Calculated properties

r2SCAN predicts that a defect pair of a H interstitial defect and an O self-interstitial in baddeleyite-type hafnium oxide (total spin moment of 1 μB in the -2 charge state and 0 μB in the -3 charge state, with a metastable structure in the -2 charge state) (remark: one charge is never the lowest (negative U); the pair isn't bound at some charges; the host also self-traps holes; such energies were too low in their lab check) has a vertical emission energy for radiative hole capture at charge state -3 of 0.74 eV and a vertical optical ionization energy, hole to the valence band, initial charge state -2 of 4.00 eV. HSE06 gives interstitial Si in diamond cubic Si (space group Fd-3m) (net spin 1 μB at charge +1 and 0 μB at charge 0, in a metastable form at charge +1) (remark: one charge is never the lowest (negative U); such energies were too low in their lab check) a photon energy of vertical emission on electron capture at charge +1, if radiative of 0.33 eV, a vertical optical ionization energy, electron to the conduction band, initial charge state 0 of 1.11 eV and a vertical optical ionization energy, hole to the valence band, initial charge state +1 of 0.80 eV.